Simulation summary

formula  symmetry  system  functional  remark  result
delafossite AgYbO2  -  -  r²SCAN and HSE06  -  electronic dielectric constant 4.34; phonon contribution to the static permittivity 4.57; refr. index 2.08; birefringence 0.069; sub-bandgap reflectance 0.124; high-frequency polarizability α∞ 7.95 Å³ per formula unit
SnAg2Cl6  No. 148  -  r²SCAN+rVV10  -  root-mean-square displacement of Ag along one axis at 298 K 0.217 Å; root-mean-square displacement of Sn along one axis at 298 K 0.125 Å; root-mean-square displacement of Cl along one axis at 298 K 0.154 Å
ZnCrTiS4  Imma  -  DFT (r2SCAN)  -  mean on-site interatomic force constant (IFC) for Zn 106 N/m; mean on-site interatomic force constant (IFC) for Cr 172 N/m; mean on-site interatomic force constant (IFC) for Ti 143 N/m; mean on-site interatomic force constant (IFC) for S 148 N/m
AuCuTeSe3  No. 11  -  r²SCAN + spin-orbit coupling  The undoped crystal's own electrons and holes change the coefficient by 10 μV/K or more up to 10¹⁹ per cm³ at 300 K, up to 10²⁰ at 600 K and up to 10²⁰ at 900 K, and the second set's often at heavier doping and lower temperature too. Those values, of which some even have their sign reversed, hang on the gap, and on giving electrons and holes the same relaxation time. r2SCAN usually makes a gap too narrow. HSE06 gives these bands a gap of 0.37 eV  conductivity-to-relaxation-time ratio (undoped, most conductive direction, 300 K) 0.70 ×10¹⁸ per Ω m s; conductivity-to-relaxation-time ratio (undoped, most conductive direction, 600 K) 3.0 ×10¹⁸ per Ω m s; conductivity-to-relaxation-time ratio (undoped, most conductive direction, 900 K) 6.5 ×10¹⁸ per Ω m s; second-largest principal value of intrinsic σ/τ at room temperature 0.64 ×10¹⁸ per Ω m s; second-largest principal value of intrinsic σ/τ at 600 K 2.3 ×10¹⁸ per Ω m s; second-largest principal value of intrinsic σ/τ at 900 K 4.3 ×10¹⁸ per Ω m s
BiSrLi  No. 62  p-type carriers  HSE06 + spin-orbit coupling  -  thermoelectric power (TEP) at 900 K with doping of 1e+18 per cubic centimetre 140 uV/K; thermoelectric power (TEP) at 900 K with doping of 1e+19 per cubic centimetre 274 uV/K; thermoelectric power (TEP) at 900 K with doping of 1e+20 per cubic centimetre 137 uV/K
CuSmP2  No. 139  p-type carriers  r²SCAN + spin-orbit coupling  The undoped crystal's own electrons and holes change the coefficient by 10 μV/K or more up to 10²¹ per cm³ at 300 K, up to 10²¹ at 600 K and up to 10²¹ at 900 K, and the second set's often at heavier doping and lower temperature too. Those values, of which some even have their sign reversed, hang on the overlap, and on giving electrons and holes the same relaxation time. r2SCAN can close a real gap. In the DFT code and without spin-orbit coupling, HSE06 gives these bands no gap  thermoelectric power (TEP) at 900 K with doping of 1e+18 per cubic centimetre -9 uV/K; thermoelectric power (TEP) at 900 K with doping of 1e+19 per cubic centimetre -9 uV/K; thermoelectric power (TEP) at 900 K with doping of 1e+20 per cubic centimetre -10 uV/K; thermoelectric power (TEP) at 900 K with doping of 1e+21 per cubic centimetre -20 uV/K
HfSb  No. 198  -  DFT (r2SCAN)  -  phonon cutoff energy 24 meV
Ta5Ge3  I4/mcm  -  DFT (r2SCAN)  -  root-mean-square displacement of Ta along one axis at 298 K 0.058 Å; root-mean-square displacement of Ge along one axis at 298 K 0.059 Å
indium monotelluride (InTe)  No. 166  -  HSE06 + spin-orbit coupling  -  intrinsic carrier conc. (T = 600 K) 7.3e+15 cm⁻³; intrinsic carrier conc. (T = 900 K) 2.2e+17 cm⁻³
CuMgSe2O8  No. 14  T = 600 K  DFT (r2SCAN)  -  3rd-order/2nd-order force ratio in percent for thermal displacements with classical statistics 22; four-phonon scattering as a percentage of all scattering of heat-carrying phonons 20; 100 × κC/(κP + κC) 26
Au3Hf  No. 59  -  DFT (r2SCAN)  -  temperature coefficient of resistance (TCR) at room temperature 0.34 % per K; specific electrical resistance at 77 K 4.5 uOhm cm; ρ_wire (8 nm, 300 K, best of three axes) 24 uOhm cm; electronic mean free path λ at room temperature weighted by contribution to the current 7.2 nm; Drude lifetime τD at room temperature 10 fs; electronic thermal conductivity from the Wiedemann–Franz law at room temperature 35 W m-1 K-1
MnCa2O3  No. 71  -  r²SCAN+U  -  square root of the a-axis mean-square displacement of Ca at 298 K 0.069 Å; r.m.s. amplitude of vibration of calcium parallel to the b axis at 298 K 0.070 Å; r.m.s. amplitude of thermal vibration of Ca along the c-axis at T = 298 K 0.070 Å; square root of the a-axis mean-square displacement of Mn at 298 K 0.085 Å; r.m.s. amplitude of vibration of manganese parallel to the b axis at 298 K 0.100 Å; r.m.s. amplitude of thermal vibration of Mn along the c-axis at T = 298 K 0.079 Å
Ag3Sn2Ge3P6  I-43m  holes  r²SCAN + spin-orbit coupling  The undoped crystal's own electrons and holes change the coefficient by 10 μV/K or more up to 10¹⁸ per cm³ at 300 K, up to 10²⁰ at 600 K and up to 10²⁰ at 900 K, and the second set's often at heavier doping and lower temperature too. Those values, of which some even have their sign reversed, hang on the gap, and on giving electrons and holes the same relaxation time. r2SCAN usually makes a gap too narrow. HSE06 gives these bands a gap of 0.49 eV  thermoelectric power (TEP) at 900 K with doping of 1e+18 per cubic centimetre -66 uV/K; thermoelectric power (TEP) at 900 K with doping of 1e+19 per cubic centimetre -35 uV/K; thermoelectric power (TEP) at 900 K with doping of 1e+20 per cubic centimetre 171 uV/K; thermoelectric power (TEP) at 900 K with doping of 1e+21 per cubic centimetre 78 uV/K
Ba3BiN  P63/mmc  -  r²SCAN+rVV10 and r²SCAN  -  frequency of the most intense Raman mode 73 1/cm; percent area of the most intense Raman band 63; scattering efficiency of the most intense Raman band 2200 ×10⁻⁹ per cm per sr; Raman scattering efficiency integrated over the whole spectrum 3400 ×10⁻⁹ per cm per sr; average high-frequency dielectric constant ε∞ 9.73
chromium diphosphide (CrP2)  No. 12  -  r²SCAN + spin-orbit coupling  The undoped crystal's own electrons and holes change the coefficient by 10 μV/K or more up to 10²¹ per cm³ at 300 K, up to 10²¹ at 600 K and up to 10²¹ at 900 K, and the second set's often at heavier doping and lower temperature too. Those values hang on the overlap, and on giving electrons and holes the same relaxation time. r2SCAN can close a real gap. HSE06 gives these bands no gap  thermopower S at room temperature (undoped, direction of third-highest electrical conductivity) 15 uV/K; thermopower S at 600 K (undoped, direction of third-highest electrical conductivity) 23 uV/K; thermopower S at 900 K (undoped, direction of third-highest electrical conductivity) 17 uV/K
Cr2GaScO6  No. 146  -  r²SCAN+U  -  heat capacity per unit mass at constant volume and 298 K 0.578 J g⁻¹ K⁻¹
beryllium sulfide (BeS)  No. 186  T = 300 K  DFT (r2SCAN)  -  lattice component of thermal conductivity (κl) 110 W m-1 K-1; isotope-pure lattice thermal conductivity (LTC) 110 W m-1 K-1; polycrystalline lattice thermal conductivity (100 nm grain size) 41 W m-1 K-1; lattice thermal diffusivity 51 mm²/s; volumetric heat capacity at constant volume 2.08 MJ/(m³ K); mode-heat-capacity-weighted average anharmonic linewidth as a percentage of frequency 0.32
CrSbTe  No. 198  -  DFT (r2SCAN)  -  lattice vibrational free energy at 50 K 27 meV per atom; lattice vibrational free energy at 100 K 22 meV per atom; lattice vibrational free energy at 200 K 0.0 meV per atom; lattice vibrational free energy at 298 K -33 meV per atom; lattice vibrational free energy at 600 K -177 meV per atom; lattice vibrational free energy at 1000 K -428 meV per atom
MnCu2SiS4  No. 121  -  r²SCAN and PBEsol+U  -  static dielectric constant ε0 10
CaPtSb  Pnma  -  DFT (r2SCAN)  -  percent change in lattice parameter a per 1% change in volume 0.52; relative change in lattice constant b (%) for a volume expansion of 1% 0.26; percent c-axis strain at 1% volumetric strain 0.22
Cu2ThP2  No. 164  -  DFT (r2SCAN)  -  formation energy per atom -0.9 eV/atom
Tb2BaO4  No. 62  -  DFT (r2SCAN)  -  Fröhlich polaron constant α of conduction electrons 2.37; binding energy of the electron polaron 152 meV; electron polaron effective mass 1.1 m_e; hole–LO-phonon Fröhlich coupling αh 4.75; polaron binding energy Ep (holes) 317 meV; average ħω_LO 62 meV
TaCuAg2Te4  No. 111  -  hybrid DFT (HSE06)  -  electronic dielectric constant 6.87; refr. index 2.62; birefringence 0.120; sub-bandgap reflectance 0.200; high-frequency polarizability α∞ 37.5 Å³ per formula unit
anti-Ruddlesden-Popper Sr4Sb2O  I4/mmm  -  HSE06 + spin-orbit coupling  -  thermopower S (undoped, a direction, 900 K) -258 uV/K; undoped c-axis Seebeck coefficient at 900 K -104 uV/K